Computed values

Task: estimate the r2SCAN+rVV10 result for an isolated AlN(11-20) slab of 10 cation planes built from the P6_3mc wurtzite phase (with 4 adsorbed H2O per face in a 27 Å² surface unit cell) (remark: not checked against measurements).
Answer: cation interlayer relaxation Δd_1,2 vs. bulk (counted from the surface inward, top and bottom averaged) 46.7 %, cation interlayer relaxation Δd_2,3 vs. bulk (counted from the surface inward, top and bottom averaged) 0.8 %, cation interlayer relaxation Δd_3,4 vs. bulk (counted from the surface inward, top and bottom averaged) -0.3 %, cation interlayer relaxation Δd_4,5 vs. bulk (counted from the surface inward, top and bottom averaged) 0.1 % and cation interlayer relaxation Δd_5,6 vs. bulk (counted from the surface inward, top and bottom averaged) 0.0 %

Q: What does r2SCAN+rVV10 give for a free-standing (101) film of 6 cation layers cut from rutile (P42/mnm) GeO2 (2×1 cell, with 1 × (O replaced by 2 F) on each face per 46 Å² cell) (remark: not checked against measurements)?
A: The cation interlayer relaxation Δd_1,2 vs. bulk (counted from the surface inward, top and bottom averaged) is -0.1 %, the cation interlayer relaxation Δd_2,3 vs. bulk (counted from the surface inward, top and bottom averaged) is 0.1 % and the cation interlayer relaxation Δd_3,4 vs. bulk (counted from the surface inward, top and bottom averaged) is 0.0 %.

Q: What does r2SCAN+rVV10 give for a free-standing (011) slab of antipolar orthorhombic (Pbca) ZrO2 with 8 cation layers (Miller indices referred to a 10.1 × 5.3 × 5.1 Å cell, 6 H2O adsorbed per 74 Å² surface cell on each side) (remark: not checked against measurements)?
A: The cation interlayer relaxation Δd_1,2 vs. bulk (counted from the surface inward, top and bottom averaged) is -4.1 %, the cation interlayer relaxation Δd_3,4 vs. bulk (counted from the surface inward, top and bottom averaged) is -0.8 % and the cation interlayer relaxation Δd_4,5 vs. bulk (counted from the surface inward, top and bottom averaged) is 0.7 %.

Q: What does r2SCAN+rVV10 give for a free-standing (010) slab of antipolar orthorhombic (Pbca) Hf0.5Zr0.5O2 with 6 cation layers (10.0 x 5.2 x 5.1 Å reference cell for hkl, interleaved Hf and Zr planes, top and bottom surfaces each with 2 HF adsorbed per 51 Å² cell) (remark: not checked against measurements; sensitive to the arrangement of H)?
A: The Δd_1,2/d_bulk (cation layers counted from the higher-vacuum-level face) is -1.3 %, the Δd_2,3/d_bulk (cation layers counted from the higher-vacuum-level face) is 0.4 %, the Δd_3,4/d_bulk (cation layers counted from the higher-vacuum-level face) is -0.2 %, the Δd_4,5/d_bulk (cation layers counted from the higher-vacuum-level face) is 0.3 % and the Δd_5,6/d_bulk (cation layers counted from the higher-vacuum-level face) is -1.1 %.